Simulation summary

Task: estimate the ωB97X-D3(BJ) result for the transition state of the gas-phase oxidative addition Rh(Me-amd)(CO)2 + PH3 → RhH(Me-amd)(PH2)(CO)2 (singlet path; Me-amd: N,N'-dimethylacetamidinate).
Answer: modulus of the imaginary frequency ω‡ 133 1/cm and Hirshfeld group charge Q of the atoms originating from the first reactant 0.05 e

Q: What does ωB97X-D3(BJ) give for the transition state of the gas-phase protolysis MoOCl4 + CH3C(O)OH → MoO(CH3C(O)O)Cl3 + HCl (singlet path)?
A: The modulus of the imaginary frequency ω‡ is 28 1/cm and the Hirshfeld group charge Q of the atoms originating from the first reactant is 0.05 e.

Q: What does ωB97X-D3(BJ) give for the transition state of the gas-phase ligand exchange Zr(N(CH3)2)4 + SiH2Cl2 → Zr(N(CH3)2)3Cl + SiH2ClN(CH3)2 (singlet path, step 2 of 2)?
A: The modulus of the imaginary frequency ω‡ is 94 1/cm and the Hirshfeld group charge Q of the atoms originating from the first reactant is 0.19 e.

Task: estimate the ωB97X-D3(BJ) result for the transition state of the gas-phase abstraction Rh(EtCp)(CO)2 + O → Rh(cyclo[C(CHCH3)CHCHCHCH])(CO)2 + OH (on the S = 1 surface).
Answer: modulus of the imaginary frequency ω‡ 1618 1/cm, length of the additional Rh-O bond between the two reactants 2.39 Å, order of the additional rhodium-oxygen bond between the two reacting species from Mayer analysis 0.49, Hirshfeld group charge Q of the atoms originating from the first reactant 0.33 e and excess of spin-up over spin-down electrons on the first reactant's atoms 0.95

Task: estimate the ωB97X-D3(BJ) result for the transition state of the gas-phase protolysis WH2Cp2 + PH3 → WH2(PH2)Cp + CpH (2-step reaction in the singlet state, step 2).
Answer: modulus of the imaginary frequency ω‡ 657 1/cm, length of the additional W-H bond between the two reactants 1.76 Å, order of the additional tungsten-hydrogen bond between the two reacting species from Mayer analysis 0.64 and Hirshfeld group charge Q of the atoms originating from the first reactant 0.21 e

Q: What does ωB97X-D3(BJ) give for the transition state of the gas-phase ligand exchange TaBr5 + SiH2I2 → TaBr4I + SiH2BrI (singlet path)?
A: The modulus of the imaginary frequency ω‡ is 98 1/cm and the Hirshfeld group charge Q of the atoms originating from the first reactant is -0.01 e.

Task: estimate the ωB97X-D3(BJ) result for the protolysis transition state (IrCl₃ + (CH₃)₃CNH₂ → Ir((CH₃)₃CNH)Cl₂ + HCl, gas phase) (on the S = 0 spin surface).
Answer: modulus of the imaginary frequency ω‡ 241 1/cm and Hirshfeld group charge Q of the atoms originating from the first reactant -0.10 e

Q: What does ωB97X-D3(BJ) give for the transition state of the gas-phase protolysis MoO(NH2)2Cl2 + NH3 → MoO(NH2)3Cl + HCl (singlet path, step 1 of 2)?
A: The modulus of the imaginary frequency ω‡ is 133 1/cm and the Hirshfeld group charge Q of the atoms originating from the first reactant is -0.20 e.

Q: What does ωB97X-D3(BJ) give for the transition state of the gas-phase silylation Ir(acac)3 + SiH4 → Ir(SiH3)(acac)2 + Hacac (singlet path; Hacac: acetylacetone (enol), acac: acetylacetonate)?
A: The modulus of the imaginary frequency ω‡ is 790 1/cm, the length of the additional Ir-H bond between the two reactants is 1.73 Å, the order of the additional iridium-hydrogen bond between the two reacting species from Mayer analysis is 0.41 and the Hirshfeld group charge Q of the atoms originating from the first reactant is 0.02 e.

Q: What does B3LYP-D4/C-PCM give for the second transition state in the aqueous cleavage of the In-O bond of InF2(H2O)-OIn(OH)2(H2O) (a cluster model of In2O3) by HF2⁻ (3 further explicit waters, etchant at 1 mol/L, a path on which the metal first binds the new group; at this point: In-F forms)?
A: The modulus of the imaginary frequency ω$_i$ is 88 1/cm and the angle between the incoming and leaving groups at the reaction center is 75 deg.

Task: estimate the ωB97X-D3(BJ) result for the transition state of the gas-phase protolysis Ru(NH2)F4 + NH3 → Ru(NH2)2F3 + HF (doublet path).
Answer: modulus of the imaginary frequency ω‡ 657 1/cm, Hirshfeld group charge Q of the atoms originating from the first reactant -0.16 e and excess of spin-up over spin-down electrons on the first reactant's atoms 1.00

Task: estimate the ωB97X-D3(BJ) result for the transition state of the gas-phase protolysis Pt(MeCp)(CH3)3 + HBr → Pt(MeCp)(CH3)2Br + CH4 (singlet path, step 1 of 2).
Answer: modulus of the imaginary frequency ω‡ 858 1/cm, length of the additional Pt-H bond between the two reactants 1.90 Å, order of the additional platinum-hydrogen bond between the two reacting species from Mayer analysis 0.17 and Hirshfeld group charge Q of the atoms originating from the first reactant 0.43 e

Task: estimate the ωB97X-D3(BJ) result for the transition state of the gas-phase protolysis Ti(CH3)2Cp2 + HCl → Ti(CH3)Cp2Cl + CH4 (on the singlet potential energy surface).
Answer: modulus of the imaginary frequency ω‡ 1039 1/cm and Hirshfeld group charge Q of the atoms originating from the first reactant 0.26 e

Task: estimate the ωB97X-D3(BJ) result for the transition state for the gas-phase protolysis reaction Ti(CH$_3$)Cl$_3$ + H$_2$O$_2$ → Ti(OOH)Cl$_3$ + CH$_4$ (on the singlet potential energy surface).
Answer: modulus of the imaginary frequency ω‡ 1094 1/cm, length of the additional Ti-H bond between the two reactants 1.99 Å, order of the additional titanium-hydrogen bond between the two reacting species from Mayer analysis 0.14 and Hirshfeld group charge Q of the atoms originating from the first reactant -0.13 e

Q: What does ωB97X-D3(BJ) give for the transition state for the gas-phase protolysis reaction GaH$_2$(CH$_3$) + H$_2$ → GaH$_3$ + CH$_4$ (on the singlet potential energy surface)?
A: The modulus of the imaginary frequency ω‡ is 1522 1/cm, the length of the additional Ga-H bond between the two reactants is 1.67 Å, the order of the additional gallium-hydrogen bond between the two reacting species from Mayer analysis is 0.32 and the Hirshfeld group charge Q of the atoms originating from the first reactant is 0.01 e.

Task: estimate the ωB97X-D3(BJ) result for the transition state of the gas-phase ligand metathesis of TaH(CH$_3$O)$_4$ with SiH$_4$ yielding TaH$_2$(CH$_3$O)$_3$ and SiH$_3$OCH$_3$ (on the singlet potential energy surface).
Answer: modulus of the imaginary frequency ω‡ 110 1/cm, length of the additional Ta-Si bond between the two reactants 2.95 Å, order of the additional tantalum-silicon bond between the two reacting species from Mayer analysis 0.26 and Hirshfeld group charge Q of the atoms originating from the first reactant 0.10 e